DFT results

Crystal  Space group  System  Functional  Remark  me* [m_0]  measured
Pt4Ag2Se3S3  #156  -  r²SCAN  doubtful  0.20  -
SbH4I  #129  -  r2SCAN+D3(BJ)  -  1.12  -
Rb2CdZn2S4  #12  -  r²SCAN  -  0.27  -
Sr2ZrPbO6  #146  -  r²SCAN  doubtful  0.47  -
RbKLiAs  #11  -  GGA-PBEsol  -  0.15  -
chalcopyrite copper aluminum selenide  -  -  SCAN  -  0.15  -
Ge5C3  #121  -  GFN1-xTB (tight binding)  -  0.14  -
ThZrTiO6  #8  -  r2SCAN+D3(BJ)-ATM  doubtful  3.82  -
WZ aluminium arsenide  -  -  LDA  doubtful  0.29  AlAs (zincblende, F-43m): electron mass 0.35 m_e (X minimum)
Mg2ZnS2Se  #36  -  vdW-DF2  -  0.21  -
In3Ga2AsSb4  #44  -  HISS  -  0.03  -
ordered WSe1.5Te0.5  #10  free-standing 2D crystal, 2 monolayers  HSE06+D3(BJ)  -  0.46  -
Sc2In3N5  R3m  -  HISS  -  0.23  -
Sc3Al2As3Se3  #25  -  r²SCAN  -  0.77  -
In2HfSe3  P21/m  -  r2SCAN+rVV10  -  0.54  -
CaInO2Cl  #12  -  OFR2  -  0.41  -